Simulation summary

SrO(100) with a GeSb<sub>2</sub>Te<sub>4</sub>(0001) overlayer; r2SCAN+rVV10 with HSE06 band edges; barrier height for holes going from GeSb<sub>2</sub>Te<sub>4</sub> to SrO: 0.809 eV; barrier height for electrons going from SrO to GeSb<sub>2</sub>Te<sub>4</sub>: -3.74 eV